Simulation summary

We ran r2SCAN+rVV10 on Bi-2234 (Sr₂Ca₃Bi₂Cu₄O₁₂) and found that its net magnetization is 0.00 μB/atom.
When Ti₂Bi (#139) is calculated with r2SCAN, the net magnetization is 0.00 μB/atom.
When BaYFe₂O₅ (#51) is calculated with r2SCAN+U, the net magnetization is 0.00 μB/atom.
When NbMoO4 (Cmmm) is calculated with r2SCAN+U, the net magnetization is 0.00 μB/atom.
We ran r2SCAN on NaCa3RuO6 (R-3c) and found that its net magnetization is 0.00 μB/atom.
When Fe₂O₂(TeO₃) (#14) is calculated with r2SCAN+U, the net magnetization is 0.00 μB/atom.
We ran r2SCAN+U on Ba₃Mo₂O₈ (#5) and found that its net magnetization is 0.00 μB/atom.
We ran r2SCAN+U on perovskite KCoF₃ (#221) and found that its net magnetization is 0.00 μB/atom.
When Gd₂Sn₂O₇ (#227) is calculated with r2SCAN, the net magnetization is 0.00 μB/atom.
We ran r2SCAN+U on Fe₁₄O₁₅ (#2) and found that its net magnetization is 0.00 μB/atom.
When GdScS₃ (#62) is calculated with r2SCAN, the net magnetization is 0.00 μB/atom.
We ran r2SCAN+U on BaMnF₆ (#166) and found that its net magnetization is 0.38 μB/atom.
We ran r2SCAN on Ag₆PtF₁₂ (#148) and found that its net magnetization is 0.11 μB/atom.
When BaAgNiF₆ (#5) is calculated with r2SCAN+U, the net magnetization is 0.00 μB/atom.
When RbCr₃O₈ (#12) is calculated with r2SCAN+U, the net magnetization is 0.00 μB/atom.
When Ba2CaCo2O6 (R-3m) is calculated with r2SCAN+U, the net magnetization is 0.00 μB/atom.